the Pt(111)/wz-Al0.67Sc0.33N(0001)/Pt(111) heterostructure under short-circuit conditions (8 cation planes thick, ordered alloy with zigzag chains of the rarer cation, fcc Pt strained to fit the film, abrupt single-domain model, polarized from bottom to top, with one added H atom in the layer of cation plane 5 from the bottom, one per 55 Å², neutral cell) was studied in PBEsol with a finer k-mesh on r2SCAN+rVV10 geometries (remark: not checked against measurements), where its formation energy of the added H, relative to H2 at 0 K, uncorrected equals 0.42 eV.
Within PBEsol on r2SCAN+rVV10 geometries, a ferroelectric Pca2_1 Hf0.5Zr0.5O2(001) film sandwiched between W(110) electrodes under short-circuit conditions (8 cation planes, ordered alloy, bcc W in-plane strained to the film, abrupt interfaces and one domain, polarization from a cubic fluorite reference pointing toward the top interface, single H atom inserted between cation planes 7 and 8 from the bottom, one per 79 Å², neutral) (remark: not checked against measurements) is found to have a formation energy of the added H, relative to H2 at 0 K, uncorrected of 0.60 eV.